Relaxed structures from a DFT study of the reaction N-H* + Al(NMe2)3 → N-Al(NMe2)2* + HNMe2 (first ligand exchange) on β-Si3N4(0001) with 6.0 NH2 and 6.0 NH per nm²

They can include metastable forms, forms that only their symmetry keeps from distorting, and reference structures, such as a clean host or a free molecule. Many lattices were held, and may come from another functional. Learned potentials proposed many of the starting structures, and made any amorphous part.

A slab (1 Al, 6 C, 63 H, 72 N and 45 Si atoms), relaxed in r2SCAN+rVV10 with the first 60 atoms held:
187
Lattice="13.1581 0 0 -6.5791 11.3953 0 0 0 25" pbc="T T F"
H 10.907 0.976 6
H 6.859 1.361 6
H 1.971 1.461 6
H 4.328 4.775 6
H 0.28 5.159 6
H 8.55 5.26 6
H -2.251 8.573 6
H 6.859 8.958 6
H 1.971 9.058 6
H 4.546 1.866 6.36
H -0.657 2.727 6.36
H 9.269 3.005 6.359
H -2.033 5.664 6.36
H 5.922 6.525 6.36
H 2.689 6.803 6.359
H 4.546 9.463 6.36
H -0.657 10.323 6.36
H -3.89 10.602 6.359
N 8.772 0 7.197
Si 10.487 0.212 7.197
Si 7.731 1.379 7.197
Si 1.52 2.207 7.197
N -0.203 2.392 7.197
N 4.609 2.426 7.197
N 8.752 2.779 7.197
N 2.193 3.798 7.197
Si 3.908 4.011 7.197
Si 1.152 5.177 7.197
Si 8.099 6.006 7.197
N -1.97 6.225 7.197
N 6.376 6.191 7.197
N 2.173 6.577 7.197
N -4.386 7.597 7.197
Si -2.672 7.809 7.197
Si 7.731 8.975 7.197
Si 1.52 9.804 7.197
N -0.203 9.989 7.197
N 4.609 10.023 7.197
N -4.406 10.375 7.197
N 4.386 0 8.649
N 10.985 1.02 8.649
N 1.97 1.372 8.649
N 6.783 1.406 8.649
Si 5.059 1.591 8.649
Si -1.152 2.42 8.649
Si 9.251 3.586 8.649
N -2.193 3.799 8.649
N 4.406 4.818 8.649
N 0.203 5.205 8.649
N 8.549 5.171 8.649
Si -1.52 5.389 8.649
Si 5.427 6.218 8.649
Si 2.672 7.384 8.649
N 4.386 7.597 8.649
N -2.173 8.617 8.649
N 1.97 8.969 8.649
N 6.782 9.003 8.649
Si 5.059 9.188 8.649
Si -1.152 10.017 8.649
Si -3.908 11.183 8.649
N 8.775 -0.001 10.123
Si 10.492 0.2 10.096
Si 7.738 1.387 10.098
Si 1.507 2.207 10.099
N -0.22 2.388 10.098
N 4.616 2.415 10.091
N 8.765 2.79 10.103
N 2.191 3.798 10.129
Si 3.912 4 10.1
Si 1.16 5.189 10.101
Si 8.086 6.008 10.102
N -1.964 6.209 10.096
N 6.361 6.192 10.094
N 2.181 6.591 10.095
N -4.387 7.598 10.131
Si -2.666 7.797 10.101
Si 7.737 8.988 10.103
Si 1.504 9.805 10.099
N -0.22 9.989 10.093
N 4.623 10.013 10.099
N -4.399 10.389 10.094
N 1.952 1.373 11.55
N 6.791 1.402 11.54
N 4.405 4.81 11.55
N 1.952 8.977 11.548
N 4.385 0.001 11.647
N 10.987 1.004 11.558
Si 5.075 1.589 11.552
Si -1.155 2.407 11.563
Si 9.246 3.605 11.563
N 0.216 5.213 11.554
N 8.541 5.183 11.557
Si -1.502 5.385 11.556
Si 5.412 6.211 11.552
Si 2.664 7.405 11.557
N 4.384 7.603 11.65
N -2.169 8.598 11.554
N 6.796 9.021 11.561
Si 5.079 9.186 11.562
Si -1.165 10.005 11.554
Si -3.91 11.196 11.555
N -2.189 3.795 11.663
N 4.575 2.466 12.928
N 8.717 2.731 12.935
N -2.013 6.249 12.938
N 6.416 6.216 12.933
N 2.161 6.537 12.939
N -0.167 9.997 12.938
N -4.399 10.319 12.94
Si 10.435 0.195 12.981
Si 7.699 1.36 13.013
Si 1.56 2.211 13.013
N -0.151 2.403 12.958
Si 3.901 4.034 13.015
Si 1.147 5.169 13.017
Si 8.107 6.016 13.015
Si -2.676 7.823 13.019
Si 7.726 8.958 13.026
Si 1.524 9.79 13.02
N 4.572 10.051 12.958
N 8.751 0 13.143
N 2.194 3.806 13.169
N -4.38 7.597 13.177
H 4.155 1.837 13.615
H -0.446 3.138 13.608
H -2.404 5.611 13.63
H 2.904 6.516 13.638
H 6.078 6.891 13.622
H 4.116 9.411 13.617
H -3.628 10.253 13.608
H -0.506 10.671 13.626
H 9.112 3.058 13.812
H 11.998 1.104 14.403
N 6.71 1.267 14.409
N 2.186 1.385 14.389
H 10.658 1.99 14.406
N 4.329 4.933 14.425
N 0.142 5.073 14.419
N 8.636 5.198 14.447
N -2.238 8.717 14.429
N 6.731 8.865 14.433
N 2.131 9.025 14.42
H 1.934 0.414 14.503
N 10.979 1.019 14.477
H 6.045 2.002 14.602
H 5.306 5.145 14.57
H -0.516 5.825 14.575
H -1.258 8.92 14.574
H 6.046 9.591 14.592
H 1.829 8.099 14.677
H 8.146 4.37 14.761
H 7.175 0.934 15.242
H 8.764 5.823 15.233
H 2.268 9.655 15.215
H 2.096 1.887 15.263
H 3.888 4.614 15.278
H 0.633 4.835 15.272
H -2.681 8.407 15.284
H 7.229 8.646 15.286
H 0.18 0.458 15.714
H -1.493 3.179 16.078
H 10.494 4.482 16.296
Al 10.358 0.797 16.378
N 9.682 2.53 16.475
C 10.778 3.478 16.65
C 0.122 0.504 16.803
H 0.63 10.146 16.808
N 2.647 10.825 16.848
H 7.633 2.437 16.974
H 8.331 4.053 17.023
H 4.266 9.486 17.037
H 7.412 0.493 17.072
H 0.693 1.402 17.124
H 2.667 8.711 17.07
C 8.539 2.991 17.234
H -5.893 11.028 17.19
N 11.924 0.512 17.255
C 1.27 10.911 17.286
C 3.236 9.604 17.381
H -2.056 3.575 17.703
H 8.671 2.919 18.33
H 1.177 10.762 18.376
H 3.248 9.599 18.484
C 11.856 0.464 18.698
H 10.815 0.494 19.04
H 5.73 10.938 19.107
H 12.382 1.313 19.172

A slab (1 Al, 6 C, 63 H, 72 N and 45 Si atoms), relaxed in r2SCAN+rVV10 with the first 60 atoms held:
187
Lattice="13.1581 0 0 -6.5791 11.3953 0 0 0 25" pbc="T T F"
H 10.907 0.976 6
H 6.859 1.361 6
H 1.971 1.461 6
H 4.328 4.775 6
H 0.28 5.159 6
H 8.55 5.26 6
H -2.251 8.573 6
H 6.859 8.958 6
H 1.971 9.058 6
H 4.546 1.866 6.36
H -0.657 2.727 6.36
H 9.269 3.005 6.359
H -2.033 5.664 6.36
H 5.922 6.525 6.36
H 2.689 6.803 6.359
H 4.546 9.463 6.36
H -0.657 10.323 6.36
H -3.89 10.602 6.359
N 8.772 0 7.197
Si 10.487 0.212 7.197
Si 7.731 1.379 7.197
Si 1.52 2.207 7.197
N -0.203 2.392 7.197
N 4.609 2.426 7.197
N 8.752 2.779 7.197
N 2.193 3.798 7.197
Si 3.908 4.011 7.197
Si 1.152 5.177 7.197
Si 8.099 6.006 7.197
N -1.97 6.225 7.197
N 6.376 6.191 7.197
N 2.173 6.577 7.197
N -4.386 7.597 7.197
Si -2.672 7.809 7.197
Si 7.731 8.975 7.197
Si 1.52 9.804 7.197
N -0.203 9.989 7.197
N 4.609 10.023 7.197
N -4.406 10.375 7.197
N 4.386 0 8.649
N 10.985 1.02 8.649
N 1.97 1.372 8.649
N 6.783 1.406 8.649
Si 5.059 1.591 8.649
Si -1.152 2.42 8.649
Si 9.251 3.586 8.649
N -2.193 3.799 8.649
N 4.406 4.818 8.649
N 0.203 5.205 8.649
N 8.549 5.171 8.649
Si -1.52 5.389 8.649
Si 5.427 6.218 8.649
Si 2.672 7.384 8.649
N 4.386 7.597 8.649
N -2.173 8.617 8.649
N 1.97 8.969 8.649
N 6.782 9.003 8.649
Si 5.059 9.188 8.649
Si -1.152 10.017 8.649
Si -3.908 11.183 8.649
N 8.774 0.004 10.129
Si 10.497 0.204 10.114
Si 7.739 1.39 10.105
Si 1.503 2.208 10.1
N -0.221 2.388 10.097
N 4.624 2.412 10.099
N 8.76 2.795 10.096
N 2.194 3.797 10.131
Si 3.916 3.996 10.102
Si 1.161 5.188 10.1
Si 8.083 6.007 10.097
N -1.962 6.212 10.094
N 6.36 6.189 10.092
N 2.181 6.588 10.091
N 8.77 7.596 10.129
Si -2.668 7.796 10.099
Si 7.738 8.989 10.101
Si 1.51 9.809 10.097
N -0.217 9.995 10.092
N 4.619 10.012 10.092
N -4.396 10.389 10.094
Si 5.41 6.209 11.549
N -2.177 8.605 11.55
N 1.951 8.975 11.541
Si -1.165 10.005 11.546
N 10.994 0.992 11.581
N 1.955 1.378 11.552
N 6.805 1.424 11.571
Si 5.086 1.59 11.564
Si -1.163 2.398 11.563
Si 9.252 3.605 11.552
N 4.417 4.796 11.557
N 0.218 5.215 11.554
N 8.533 5.178 11.551
Si -1.5 5.384 11.553
Si 2.662 7.405 11.55
N 4.382 7.595 11.635
N 6.794 9.02 11.553
Si 5.071 9.182 11.55
Si -3.909 11.202 11.552
N 4.39 0.003 11.652
N -2.188 3.797 11.65
N -0.15 2.428 12.944
N 8.772 2.73 12.94
N 6.418 6.235 12.928
N -2.016 6.254 12.932
N 2.175 6.519 12.928
N -0.151 9.985 12.918
N 4.559 10.03 12.933
N -4.404 10.328 12.934
Si 7.756 1.359 13.031
Si 1.545 2.208 13.015
N 4.572 2.45 12.954
Si 3.904 4.028 13.022
Si 1.15 5.159 13.013
Si 8.11 6.026 12.999
Si -2.682 7.826 13.011
Si 7.719 8.972 13.016
Si 1.546 9.793 13.019
Si 10.49 0.214 13.073
N 2.2 3.797 13.182
N -4.386 7.611 13.177
N 2.195 11.382 13.17
H 4.11 1.821 13.615
H 9.543 2.669 13.606
H -0.471 3.134 13.609
H -2.438 5.624 13.616
H 2.931 6.483 13.613
H 6.081 6.92 13.607
H 4.165 9.385 13.616
H -3.663 10.315 13.633
H -0.621 10.394 13.716
H 11.915 1.337 14.406
N 2.128 1.373 14.414
N 4.342 4.94 14.423
N 0.141 5.082 14.42
N 8.655 5.19 14.407
N -2.217 8.699 14.44
N 6.722 8.906 14.425
N 2.067 8.981 14.414
N 10.958 1.002 14.514
H 6.119 2.141 14.496
H 8.318 4.24 14.511
H -0.518 5.839 14.549
H 1.755 0.445 14.571
N 6.914 1.507 14.554
H 5.32 5.161 14.554
H 1.863 8.016 14.604
H 6.058 9.659 14.555
H -1.228 8.704 14.657
H 6.589 0.637 14.961
H 2.47 9.523 15.178
H 2.053 1.924 15.26
H 3.91 4.632 15.284
H 0.637 4.875 15.278
H 8.534 5.722 15.259
H -2.746 8.418 15.257
H 7.218 8.703 15.283
H 10.369 3.464 15.623
H 8.426 2.053 15.973
H -0.193 2.277 16.037
Al 10.528 0.639 16.259
C 9.915 3.35 16.608
H 3.819 8.424 16.595
N 9.175 2.071 16.689
H 9.247 4.193 16.801
H 5.115 9.612 16.834
N 3.182 10.446 16.777
H 1.122 10.864 16.872
C -0.138 1.909 17.066
H 1.524 9.165 17.057
C 4.087 9.361 17.114
H 0.842 1.411 17.19
C 1.863 10.184 17.306
N 11.923 1.03 17.367
H 10.703 3.333 17.363
H -0.113 2.797 17.731
C 8.552 1.979 18.025
H 7.873 1.133 18.073
H 4.091 9.139 18.196
H 8 2.897 18.255
H 1.81 10.272 18.407
C 11.993 0.572 18.734
H 9.339 1.845 18.77
H 6.337 11.393 18.936
H 4.565 11.319 18.97
H 11.987 1.41 19.457

A slab (1 Al, 6 C, 63 H, 72 N and 45 Si atoms), relaxed in r2SCAN+rVV10 with the first 60 atoms held:
187
Lattice="13.1581 0 0 -6.5791 11.3953 0 0 0 25" pbc="T T F"
H 10.907 0.976 6
H 6.859 1.361 6
H 1.971 1.461 6
H 4.328 4.775 6
H 0.28 5.159 6
H 8.55 5.26 6
H -2.251 8.573 6
H 6.859 8.958 6
H 1.971 9.058 6
H 4.546 1.866 6.36
H -0.657 2.727 6.36
H 9.269 3.005 6.359
H -2.033 5.664 6.36
H 5.922 6.525 6.36
H 2.689 6.803 6.359
H 4.546 9.463 6.36
H -0.657 10.323 6.36
H -3.89 10.602 6.359
N 8.772 0 7.197
Si 10.487 0.212 7.197
Si 7.731 1.379 7.197
Si 1.52 2.207 7.197
N -0.203 2.392 7.197
N 4.609 2.426 7.197
N 8.752 2.779 7.197
N 2.193 3.798 7.197
Si 3.908 4.011 7.197
Si 1.152 5.177 7.197
Si 8.099 6.006 7.197
N -1.97 6.225 7.197
N 6.376 6.191 7.197
N 2.173 6.577 7.197
N -4.386 7.597 7.197
Si -2.672 7.809 7.197
Si 7.731 8.975 7.197
Si 1.52 9.804 7.197
N -0.203 9.989 7.197
N 4.609 10.023 7.197
N -4.406 10.375 7.197
N 4.386 0 8.649
N 10.985 1.02 8.649
N 1.97 1.372 8.649
N 6.783 1.406 8.649
Si 5.059 1.591 8.649
Si -1.152 2.42 8.649
Si 9.251 3.586 8.649
N -2.193 3.799 8.649
N 4.406 4.818 8.649
N 0.203 5.205 8.649
N 8.549 5.171 8.649
Si -1.52 5.389 8.649
Si 5.427 6.218 8.649
Si 2.672 7.384 8.649
N 4.386 7.597 8.649
N -2.173 8.617 8.649
N 1.97 8.969 8.649
N 6.782 9.003 8.649
Si 5.059 9.188 8.649
Si -1.152 10.017 8.649
Si -3.908 11.183 8.649
Si 10.489 0.205 10.098
Si 7.739 1.391 10.099
Si 1.506 2.208 10.102
N -0.218 2.392 10.094
N 4.616 2.41 10.095
N 8.76 2.793 10.092
N 2.193 3.799 10.127
Si 3.913 3.995 10.1
Si 1.159 5.188 10.102
Si 8.088 6.008 10.1
N -1.959 6.213 10.094
N 6.362 6.189 10.093
N 2.181 6.591 10.094
N -4.385 7.597 10.124
Si -2.665 7.797 10.102
Si 7.74 8.986 10.101
Si 1.506 9.806 10.097
N -0.219 9.983 10.101
N 4.611 10.009 10.1
N -4.401 10.391 10.096
N 2.191 11.394 10.118
N 10.974 1.018 11.544
N 6.795 1.417 11.549
N 1.956 1.38 11.557
Si 5.078 1.582 11.556
Si -1.163 2.409 11.557
Si 9.252 3.606 11.551
N -2.187 3.804 11.643
N 4.409 4.797 11.553
N 0.22 5.225 11.557
N 8.534 5.177 11.551
Si -1.501 5.39 11.557
Si 5.418 6.199 11.551
Si 2.672 7.397 11.551
N 4.389 7.591 11.646
N -2.174 8.598 11.556
N 1.96 8.975 11.557
N 6.797 9.005 11.558
Si 5.078 9.181 11.555
Si -1.165 9.996 11.564
Si -3.911 11.202 11.556
N -2.19 11.39 11.65
N -0.159 2.406 12.941
N 4.578 2.446 12.939
N 8.754 2.737 12.929
N 6.426 6.209 12.931
N -2.007 6.258 12.938
N 2.187 6.526 12.95
N 4.58 10.068 12.931
N -4.411 10.332 12.941
Si 10.483 0.242 13.016
Si 7.728 1.377 13.008
Si 1.538 2.208 13.024
Si 3.905 4.011 13.015
Si 1.142 5.158 13.023
Si 8.123 6.002 13.018
Si -2.677 7.826 13.028
Si 7.737 8.96 13.014
Si 1.529 9.845 12.989
N -0.161 9.981 12.955
N 8.777 0.009 13.124
N 2.197 3.801 13.176
N 8.768 7.592 13.164
H 4.175 1.816 13.635
H 9.503 2.689 13.622
H -0.509 3.064 13.639
H -2.408 5.624 13.63
H 2.99 6.399 13.573
H -3.643 10.27 13.613
H 6.029 6.804 13.653
H -0.532 10.59 13.685
H 4.895 9.617 13.783
H 1.694 7.975 14.295
N 10.853 1.115 14.442
N 6.78 1.297 14.441
N 2.12 1.388 14.426
N 4.353 4.921 14.412
N 0.141 5.095 14.425
N 8.68 5.184 14.427
N -2.304 8.728 14.436
N 1.981 8.949 14.478
H 3.004 8.891 14.481
N 6.758 8.968 14.461
H 1.852 0.426 14.568
H 6.131 2.051 14.621
H 8.389 4.232 14.596
H 5.34 5.059 14.582
H -0.524 5.846 14.56
H 11.81 1.326 14.68
H -1.364 8.887 14.794
H 6.533 9.883 14.836
H 10.308 0.786 15.236
H 7.147 8.407 15.21
H -2.924 8.519 15.209
H 7.347 1.092 15.257
H 2.091 1.919 15.286
H 3.872 4.66 15.264
H 0.636 4.895 15.285
H 8.726 5.727 15.279
H 2.452 6.508 15.705
H -0.847 11.373 16.175
Al 1.563 9.389 16.381
H 4.365 9.931 16.565
H -2.175 10.292 16.564
N -0.256 9.406 16.656
C 2.544 6.61 16.79
C -1.134 10.546 16.827
N 2.511 10.915 16.81
H 11.08 0.247 17.026
H 3.543 6.224 17.069
H -1.788 7.993 17.062
N 2.358 7.967 17.207
C 3.908 10.723 17.168
H 9.022 1.58 17.329
H 1.809 5.914 17.25
H -0.133 7.406 17.32
H 7.468 0.725 17.417
C -0.781 8.282 17.413
C 8.543 0.617 17.584
H -1.159 10.911 17.87
H 4.041 10.435 18.227
H -0.881 8.507 18.49
C 2.469 8.07 18.645
H 8.685 0.482 18.673
H 3.474 7.788 19.005
H 2.278 9.097 18.978
H 1.748 7.417 19.172

A slab (1 Al, 6 C, 63 H, 72 N and 45 Si atoms), relaxed in r2SCAN+rVV10 with the first 60 atoms held:
187
Lattice="13.1581 0 0 -6.5791 11.3953 0 0 0 25" pbc="T T F"
H 10.907 0.976 6
H 6.859 1.361 6
H 1.971 1.461 6
H 4.328 4.775 6
H 0.28 5.159 6
H 8.55 5.26 6
H -2.251 8.573 6
H 6.859 8.958 6
H 1.971 9.058 6
H 4.546 1.866 6.36
H -0.657 2.727 6.36
H 9.269 3.005 6.359
H -2.033 5.664 6.36
H 5.922 6.525 6.36
H 2.689 6.803 6.359
H 4.546 9.463 6.36
H -0.657 10.323 6.36
H -3.89 10.602 6.359
N 8.772 0 7.197
Si 10.487 0.212 7.197
Si 7.731 1.379 7.197
Si 1.52 2.207 7.197
N -0.203 2.392 7.197
N 4.609 2.426 7.197
N 8.752 2.779 7.197
N 2.193 3.798 7.197
Si 3.908 4.011 7.197
Si 1.152 5.177 7.197
Si 8.099 6.006 7.197
N -1.97 6.225 7.197
N 6.376 6.191 7.197
N 2.173 6.577 7.197
N -4.386 7.597 7.197
Si -2.672 7.809 7.197
Si 7.731 8.975 7.197
Si 1.52 9.804 7.197
N -0.203 9.989 7.197
N 4.609 10.023 7.197
N -4.406 10.375 7.197
N 4.386 0 8.649
N 10.985 1.02 8.649
N 1.97 1.372 8.649
N 6.783 1.406 8.649
Si 5.059 1.591 8.649
Si -1.152 2.42 8.649
Si 9.251 3.586 8.649
N -2.193 3.799 8.649
N 4.406 4.818 8.649
N 0.203 5.205 8.649
N 8.549 5.171 8.649
Si -1.52 5.389 8.649
Si 5.427 6.218 8.649
Si 2.672 7.384 8.649
N 4.386 7.597 8.649
N -2.173 8.617 8.649
N 1.97 8.969 8.649
N 6.782 9.003 8.649
Si 5.059 9.188 8.649
Si -1.152 10.017 8.649
Si -3.908 11.183 8.649
N 8.774 0 10.123
Si 10.492 0.2 10.096
Si 7.736 1.386 10.101
Si 1.508 2.206 10.101
N -0.218 2.388 10.094
N 4.617 2.412 10.093
N 8.764 2.788 10.1
N 2.193 3.796 10.128
Si 3.913 3.998 10.101
Si 1.162 5.189 10.1
Si 8.086 6.009 10.101
N -1.962 6.213 10.094
N 6.36 6.191 10.094
N 2.181 6.591 10.094
N -4.386 7.599 10.129
Si -2.665 7.799 10.103
Si 7.738 8.988 10.101
Si 1.503 9.805 10.1
N -0.221 9.991 10.095
N 4.622 10.013 10.097
N -4.399 10.389 10.095
N 1.949 8.98 11.549
N 10.991 1.004 11.557
N 1.949 1.371 11.554
N 6.793 1.404 11.551
Si 5.073 1.586 11.556
Si -1.157 2.411 11.555
Si 9.253 3.607 11.553
N -2.185 3.801 11.647
N 4.405 4.805 11.551
N 0.217 5.214 11.552
N 8.542 5.181 11.554
Si -1.499 5.389 11.552
Si 5.407 6.209 11.551
Si 2.659 7.407 11.556
N 4.381 7.602 11.646
N -2.165 8.597 11.557
N 6.795 9.016 11.556
Si 5.077 9.184 11.558
Si -1.161 10.005 11.561
Si -3.914 11.194 11.56
N -2.196 11.393 11.651
N -0.157 2.416 12.949
N 4.562 2.458 12.932
N 8.75 2.726 12.926
N 6.413 6.21 12.928
N -2.009 6.25 12.938
N 2.162 6.53 12.933
N -0.16 10.006 12.946
N -4.41 10.316 12.944
Si 10.446 0.199 12.985
Si 7.714 1.37 13.02
Si 1.549 2.21 13.016
Si 3.896 4.031 13.017
Si 1.145 5.166 13.016
Si 8.103 6.012 13.01
Si -2.676 7.822 13.022
Si 7.722 8.947 13.02
Si 1.533 9.793 13.028
N 4.57 10.048 12.956
N 8.761 0.005 13.156
N 2.19 3.803 13.168
N -4.378 7.59 13.172
H 4.141 1.831 13.62
H -0.455 3.147 13.602
H -2.376 5.61 13.64
H 2.904 6.512 13.633
H 6.083 6.888 13.617
H 4.09 9.407 13.597
H -3.644 10.259 13.618
H -0.501 10.663 13.649
H 9.091 3.117 13.797
H 12.035 1.135 14.378
N 6.737 1.348 14.435
N 2.137 1.387 14.409
H 10.672 1.981 14.418
N 4.324 4.934 14.424
N 0.141 5.072 14.421
N 8.602 5.182 14.449
N -2.248 8.72 14.43
N 6.709 8.827 14.41
N 2.155 9.003 14.402
H 1.866 0.422 14.529
N 11.019 1.019 14.474
H 6.042 2.08 14.512
H 5.986 9.522 14.533
H 5.297 5.158 14.574
H -0.498 5.837 14.593
H -1.273 8.928 14.596
H 1.855 8.075 14.653
H 8.048 4.397 14.769
H 8.753 5.811 15.228
H 2.404 9.604 15.197
H 7.283 1.277 15.286
H 2.032 1.897 15.277
H 3.875 4.635 15.28
H 0.629 4.81 15.268
H -2.721 8.449 15.282
H 7.187 8.641 15.282
H -6.374 11.187 15.751
H -1.692 3.332 16.019
H 10.114 4.421 16.347
Al 10.515 0.74 16.395
N 9.689 2.364 16.657
C 10.605 3.495 16.678
H 0.94 11.299 16.692
N 2.944 10.631 16.766
C -6.403 11.376 16.828
H 3.276 8.547 16.996
H 4.736 9.546 17.034
H 1.124 9.579 16.997
H 1.101 0.527 17.091
N 12.156 0.71 17.196
H 7.975 3.509 17.15
C 1.565 10.567 17.21
C 3.686 9.514 17.335
H 6.838 10.389 17.333
C 8.561 2.645 17.515
H 7.881 1.793 17.581
H 11.016 3.686 17.687
H 1.455 10.735 18.296
H 3.659 9.506 18.438
H 8.864 2.899 18.549
C 12.145 0.98 18.618
H 11.24 1.531 18.9
H -0.147 1.592 18.924
H 12.175 0.059 19.23

A slab (1 Al, 6 C, 63 H, 72 N and 45 Si atoms), relaxed in r2SCAN+rVV10 with the first 60 atoms held:
187
Lattice="13.1581 0 0 -6.5791 11.3953 0 0 0 25" pbc="T T F"
H 10.907 0.976 6
H 6.859 1.361 6
H 1.971 1.461 6
H 4.328 4.775 6
H 0.28 5.159 6
H 8.55 5.26 6
H -2.251 8.573 6
H 6.859 8.958 6
H 1.971 9.058 6
H 4.546 1.866 6.36
H -0.657 2.727 6.36
H 9.269 3.005 6.359
H -2.033 5.664 6.36
H 5.922 6.525 6.36
H 2.689 6.803 6.359
H 4.546 9.463 6.36
H -0.657 10.323 6.36
H -3.89 10.602 6.359
N 8.772 0 7.197
Si 10.487 0.212 7.197
Si 7.731 1.379 7.197
Si 1.52 2.207 7.197
N -0.203 2.392 7.197
N 4.609 2.426 7.197
N 8.752 2.779 7.197
N 2.193 3.798 7.197
Si 3.908 4.011 7.197
Si 1.152 5.177 7.197
Si 8.099 6.006 7.197
N -1.97 6.225 7.197
N 6.376 6.191 7.197
N 2.173 6.577 7.197
N -4.386 7.597 7.197
Si -2.672 7.809 7.197
Si 7.731 8.975 7.197
Si 1.52 9.804 7.197
N -0.203 9.989 7.197
N 4.609 10.023 7.197
N -4.406 10.375 7.197
N 4.386 0 8.649
N 10.985 1.02 8.649
N 1.97 1.372 8.649
N 6.783 1.406 8.649
Si 5.059 1.591 8.649
Si -1.152 2.42 8.649
Si 9.251 3.586 8.649
N -2.193 3.799 8.649
N 4.406 4.818 8.649
N 0.203 5.205 8.649
N 8.549 5.171 8.649
Si -1.52 5.389 8.649
Si 5.427 6.218 8.649
Si 2.672 7.384 8.649
N 4.386 7.597 8.649
N -2.173 8.617 8.649
N 1.97 8.969 8.649
N 6.782 9.003 8.649
Si 5.059 9.188 8.649
Si -1.152 10.017 8.649
Si -3.908 11.183 8.649
Si 10.49 0.204 10.101
Si 7.74 1.392 10.099
Si 1.505 2.207 10.102
N -0.219 2.39 10.093
N 4.617 2.412 10.094
N 8.762 2.793 10.094
N 2.191 3.798 10.127
Si 3.912 3.996 10.099
Si 1.157 5.187 10.099
Si 8.087 6.006 10.102
N -1.964 6.212 10.092
N 6.361 6.19 10.094
N 2.179 6.591 10.094
N -4.385 7.597 10.13
Si -2.664 7.798 10.102
Si 7.74 8.986 10.102
Si 1.506 9.806 10.097
N -0.219 9.983 10.099
N 4.611 10.008 10.101
N -4.397 10.389 10.096
N 2.192 11.393 10.123
N 6.801 1.419 11.545
N 0.211 5.222 11.547
N 10.974 1.014 11.551
N 1.957 1.378 11.554
Si 5.084 1.59 11.558
Si -1.164 2.408 11.555
Si 9.245 3.6 11.559
N -2.194 3.799 11.646
N 4.402 4.804 11.551
N 8.529 5.173 11.555
Si -1.509 5.385 11.553
Si 5.415 6.2 11.552
Si 2.666 7.393 11.554
N -2.169 8.598 11.559
N 1.957 8.973 11.557
N 6.796 9.006 11.556
Si 5.076 9.178 11.556
Si -1.162 9.999 11.564
Si -3.905 11.203 11.555
N 4.395 -0.001 11.653
N 4.385 7.589 11.65
N -0.157 2.414 12.934
N 4.567 2.463 12.931
N 8.743 2.734 12.942
N 6.419 6.208 12.936
N -2.022 6.251 12.933
N 2.165 6.526 12.948
N 4.563 10.056 12.928
N -4.406 10.329 12.935
Si 10.486 0.238 13.024
Si 7.714 1.374 13.024
Si 1.539 2.208 13.019
Si 3.893 4.024 13.014
Si 1.129 5.153 13.013
Si 8.114 5.999 13.021
Si -2.689 7.821 13.021
Si 7.735 8.964 13.012
Si 1.536 9.847 12.987
N -0.157 9.996 12.962
N 8.778 0.01 13.15
N 2.189 3.802 13.173
N 8.764 7.59 13.174
H 4.183 1.829 13.632
H 9.48 2.698 13.648
H -0.493 3.098 13.616
H -2.429 5.615 13.62
H 2.952 6.409 13.593
H 6.043 6.841 13.639
H -3.651 10.28 13.623
H -0.486 10.715 13.615
H 4.793 9.59 13.798
N 10.932 1.09 14.449
N 6.718 1.249 14.393
N 2.113 1.388 14.425
N 4.32 4.944 14.42
N 0.108 5.059 14.397
N 8.672 5.181 14.432
H 1.582 8.014 14.383
N -2.268 8.73 14.422
H 3.003 8.773 14.375
N 6.757 8.944 14.445
H 11.909 1.34 14.531
N 1.999 8.947 14.476
H 1.821 0.433 14.576
H 6.061 1.97 14.643
H 8.366 4.232 14.599
H 5.305 5.095 14.589
H -0.546 5.814 14.551
H -1.296 8.965 14.569
H 6.4 9.825 14.795
H 7.051 0.678 15.175
H 7.183 8.44 15.212
H 10.622 0.589 15.278
H 2.079 1.928 15.279
H 3.849 4.648 15.267
H 0.594 4.832 15.254
H 8.687 5.727 15.282
H -2.707 8.434 15.284
H 2.071 6.56 15.886
H 4.196 7.899 16.089
Al 1.927 9.555 16.382
H -1.302 11.263 16.356
H -0.839 9.573 16.67
N 3.732 9.901 16.651
N 0.767 10.932 16.731
H 5.536 8.804 16.8
C 1.727 6.68 16.919
C 4.448 8.648 16.853
C -0.635 10.611 16.947
H 8.609 1.211 16.993
H 0.898 5.965 17.076
H 6.897 1.55 17.188
N 1.316 8.031 17.193
C 7.675 0.795 17.38
H 5.344 11.021 17.435
H 10.362 0.451 17.484
H 2.553 6.34 17.576
C 4.261 10.872 17.591
H 4.242 8.186 17.837
H -0.928 10.725 18.004
H 7.765 0.705 18.477
C 0.853 8.134 18.561
H 4.142 10.566 18.648
H -0.053 7.527 18.736
H 0.61 9.17 18.814
H 1.61 7.785 19.288
